{"compound": "CH3CCHC(CH2)O* → CH2C(O)CHC* + CH3* on Al-terminated Ni2Al3(10-11)", "method": "rev-vdW-DF2", "TS bond distance of the cleaving C–C bond [Å]": 2.12, "transition-state imaginary-mode wavenumber with immobile slab atoms, sign dropped [cm⁻¹]": 522, "Q_ads^TS (Bader, net) [e]": -3.42, "ΔZPE‡ (forward) [eV]": -0.09}